Computed values

| Formula | System | Method | Remark | Reverse activation barrier from the separately adsorbed products [eV] |
|---|---|---|---|---|
| Langmuir–Hinshelwood step H₂O* + F* → HF* + OH* on the (110) surface of Mo precovered with 10.7 F per nm² | A = 1.12 nm² | rev-vdW-DF2 | this method missed its lab check on clean surfaces' barriers; an adsorbed state may be short-lived; the layer has a lower arrangement that the search missed; the layer rearranges into a higher form than its reference, and a lower one may exist | 0.53 |